{"formula": "triclinic FeCo4La2Sr3O15", "sg": "P1, No. 1", "xc": "HSE06 hybrid DFT", "magnitude of the largest Fe magnetic moment within atomic spheres [μ_B]": 3.75, "magnitude of the largest Co magnetic moment within atomic spheres [μ_B]": 2.75, "magnitude of the largest O magnetic moment within atomic spheres [μ_B]": 0.18}
{"formula": "orthorhombic NpFeY2O8", "sg": "Cmmm, No. 65", "xc": "HSE06 hybrid DFT", "magnitude of the largest Fe magnetic moment within atomic spheres [μ_B]": 3.93, "magnitude of the largest O magnetic moment within atomic spheres [μ_B]": 0.14}
{"formula": "Ce5Nd3N8", "sg": "R-3m", "xc": "HSE06 hybrid DFT", "remark": "4f moments left out", "magnitude of the largest Ce magnetic moment within atomic spheres [μ_B]": 0.88}
{"formula": "CsBa2Fe2F11", "sg": "I4/mmm", "xc": "HSE06 hybrid DFT", "magnitude of the largest Fe magnetic moment within atomic spheres [μ_B]": 4.10}
{"formula": "monoclinic V3WO20P4", "sg": "P2, No. 3", "xc": "HSE06 hybrid DFT", "magnitude of the largest V magnetic moment within atomic spheres [μ_B]": 0.39}
{"formula": "VBrCl2", "sg": "P-1", "xc": "HSE06 hybrid DFT", "magnitude of the largest V magnetic moment within atomic spheres [μ_B]": 1.72}
{"formula": "orthorhombic VAlRbF6", "sg": "Imma, No. 74", "xc": "HSE06 hybrid DFT", "magnitude of the largest V magnetic moment within atomic spheres [μ_B]": 2.27}
{"formula": "monoclinic WU3Rb2O12", "sg": "C2/m, No. 12", "xc": "HSE06 hybrid DFT", "magnitude of the largest U magnetic moment within atomic spheres [μ_B]": 0.88}